Compound	Symmetry	Theory	Result
AuIn3PtSc3	P-6, No. 174	DFT-r2SCAN	interband ε2 at 0.5 eV 39; interband ε2 at 0.75 eV 45; interband ε2 at 1 eV 46; interband ε2 at 1.25 eV 36; interband ε2 at 1.5 eV 27; interband ε2 at 2 eV 19
AgIn3Pt2Y3	P-62m, No. 189	DFT-r2SCAN	interband ε2 at 3 eV 14; interband ε2 at 5 eV 6.3
AgMg4Zn3	R-3m, No. 166	DFT-r2SCAN	interband ε2 at 3 eV 5.2; interband ε2 at 5 eV 1.5
Pr3Sn5	Cmcm	DFT-r2SCAN	interband ε2 at 3 eV 18; interband ε2 at 5 eV 8.4
VRuIr6	P4/mmm	DFT-r2SCAN	interband ε2 at 0.5 eV 181; interband ε2 at 0.75 eV 105; interband ε2 at 1 eV 66; interband ε2 at 1.25 eV 51; interband ε2 at 1.5 eV 47; interband ε2 at 2 eV 43
Ni2YZn9	I41/amd, No. 141	DFT-r2SCAN	interband ε2 at 0.5 eV 124; interband ε2 at 0.75 eV 54; interband ε2 at 1 eV 34; interband ε2 at 1.25 eV 29; interband ε2 at 1.5 eV 25; interband ε2 at 2 eV 21
Ag2AlSrZn	Imm2, No. 44	DFT-r2SCAN	interband ε2 at 0.5 eV 33; interband ε2 at 0.75 eV 38; interband ε2 at 1 eV 33; interband ε2 at 1.25 eV 28; interband ε2 at 1.5 eV 28; interband ε2 at 2 eV 15
Ge3RuSr	P63/mmc, No. 194	DFT-r2SCAN	interband ε2 at 0.5 eV 9.2; interband ε2 at 0.75 eV 8.5; interband ε2 at 1 eV 14; interband ε2 at 1.25 eV 14; interband ε2 at 1.5 eV 13; interband ε2 at 2 eV 23